Computed values

intermetallic Ba2YAuPb2 in P-4m2, No. 115; PBE; formation energy per atom: -0.59 eV per atom
zinc thorium nitride (ZnThN2) in Cmc21, No. 36; r2SCAN+rVV10; formation energy per atom: -1.12 eV per atom
scheelite-type VYO4; r2SCAN+rVV10; formation energy per atom: -3.33 eV per atom
Ag2LiHS2 in R3m, No. 160; PBE; formation energy per atom: -0.34 eV per atom
Ca3PbN in Pm-3m; r2SCAN; formation energy per atom: -0.93 eV per atom
TiSiN2F in R3m, No. 160; r2SCAN+rVV10; formation energy per atom: -1.91 eV per atom
intermetallic La2Au2Cd in P4/mbm, No. 127; r2SCAN; formation energy per atom: -0.81 eV per atom
Cs2SiCl4 in Cm, No. 8; r2SCAN; formation energy per atom: -1.66 eV per atom
SiO2 in R-3, No. 148; r2SCAN; formation energy per atom: -3.01 eV per atom [measured: SiO2 (alpha quartz, P3121): formation enthalpy = -910.94 kJ/mol, or -3.1471 eV/atom]
elpasolite LuNaCs2Br6; r2SCAN; formation energy per atom: -2.08 eV per atom
ZrCo2B2 in I4/mmm; r2SCAN; formation energy per atom: -0.61 eV per atom
intermetallic Li2Au2Sn in R-3m, No. 166; PBEsol; formation energy per atom: -0.47 eV per atom
PtSe in P4/mbm; r2SCAN; formation energy per atom: -0.27 eV per atom
Sc2(CN2)3 in C2/m; r2SCAN; formation energy per atom: -0.86 eV per atom
cubic TiRb2F6; r2SCAN; formation energy per atom: -3.52 eV per atom
alpha-In2CdSe4; r2SCAN+rVV10; formation energy per atom: -0.71 eV per atom
ZnSb2 in P42/mnm; r2SCAN+rVV10; formation energy per atom: 0.06 eV per atom
Zr2HI3Br3 in Amm2; optB86b-vdW; formation energy per atom: -1.00 eV per atom
Bi2ZnPdO6 in R3; r2SCAN; formation energy per atom: -1.10 eV per atom
sodium zinc phosphide (Na4ZnP2) in R-3m, No. 166; r2SCAN+rVV10; formation energy per atom: -0.49 eV per atom
K2SO4 in Fddd; r2SCAN; formation energy per atom: -2.01 eV per atom [measured: K2SO4 (arcanite, Pnma): formation enthalpy = -1437.8 kJ/mol (298 K)]
NaSbP2Se6 in R3, No. 146; r2SCAN+rVV10; formation energy per atom: -0.40 eV per atom
potassium chloride (KCl3) in P4/mmm, No. 123; r2SCAN+rVV10; formation energy per atom: -1.21 eV per atom
Ba(OH)I in P213; r2SCAN; formation energy per atom: -2.07 eV per atom